With r2SCAN+rVV10, we obtain for the etch step (*N)SiF3 + CH3F(g) → *N(CH3) + SiF4(g) (CH3F breaking the last Si-N back bond; once the site has reacted with 2 HF) on Si3N4 (amorphous, surface F: 4.3 nm⁻², surface NH: 4.3 nm⁻²) (at the Si that starts bonded to F at 1.57, F at 1.58, F at 1.58 and N at 1.67 Å, whose 1.67 Å bond breaks, 1.16 nm² cell) (remark: its edge-sharing tetrahedra may be unusually reactive; one patch of a glass that a learned potential made; one site of one small amorphous model; the surface is metastable, as it has a lower form) a bond length d_N–C in the product for the bond formed in the reaction of 1.46 Å.